Simulation summary

Task: estimate the HSE06 ΔSCF on r²SCAN+rVV10 geometries result for a Hf atom (in C6H17HfN2O2; bonded to 2 N and 2 O, and to 2 O of the surface) of the adsorbed product of the step O-Hf(NEtMe)3* + H2O2 → O-Hf(NEtMe)2(OOH)* + HNEtMe (earlier: Hf(NEtMe)4 binds at O-H and loses NEtMe as HNEtMe) on α-cristobalite SiO2(101) with 4.9 single silanols per nm² (coverage 0.61 per nm²) (remark: its lab check passed, but had no case like this; its calibration, in a metal, may not carry over; the product may have lower forms; less sure for a transition metal in a compound).
Answer: Hf 4f7/2 core-level binding energy (CLBE, from the surface's pre-adsorption vacuum level, aligned to one measured peak) 21.25 eV

Q: What does HSE06 ΔSCF on r²SCAN+rVV10 geometries give for a surface Hf atom (bonded to 5 O, and to Cl of the adsorbate; 0.9 Å below the adsorbate-free surface's top heavy atom; one of 2 alike) beside the adsorbed product of the step HfCl3* → HfCl2* + Cl* (earlier: HfCl4 dissociates at its bond to Cl) on bare monoclinic HfO2(-111) (coverage 0.76 per nm²) (remark: its lab check passed, but had no case like this; its calibration, in a metal, may not carry over; the product may have lower forms; less sure for a transition metal in a compound)?
A: The Hf 4f7/2 core-level binding energy (CLBE, from the surface's pre-adsorption vacuum level, aligned to one measured peak) is 21.67 eV.

Q: What does HSE06 ΔSCF on r²SCAN+rVV10 geometries give for a Hf atom (in C7H14HfN3; bonded to 3 N and 5 C, and to N of the surface) of the adsorbed product of the step N-Hf(C5H5)(NMe2)2* + N2H4 → N-Hf(C5H5)(NMe2)(NHNH2)* + HNMe2 (earlier: HfCp(NMe2)3 binds at N-H and loses NMe2 as HNMe2) on β-Si3N4(0001) with 6.0 NH2 and 6.0 NH per nm² (coverage 0.67 per nm²) (remark: its lab check passed, but had no case like this; its calibration, in a metal, may not carry over; the product may have lower forms; less sure for a transition metal in a compound)?
A: The Hf 4f7/2 core-level binding energy (CLBE, from the surface's pre-adsorption vacuum level, aligned to one measured peak) is 19.61 eV.

Task: estimate the r²SCAN ΔSCF on r²SCAN+rVV10 geometries result for a Hf atom (in C11H13Hf; bonded to 11 C, and to Cl of the surface) of reacted HfCp2Me2 (split into C11H13ClHf (with Cl from the slab, with no bond to the surface) and CH3 (on Si)) on (2×1)-reconstructed Si(100) surface with each dimer atom capped by one Cl (coverage = 0.85/nm2) (remark: its lab check passed, but had no case like this; its calibration, in a metal, may not carry over; other products may be lower; less sure for a transition metal in a compound).
Answer: Hf 4f7/2 core-level binding energy (CLBE, from the surface's pre-adsorption vacuum level, aligned to one measured peak) 20.96 eV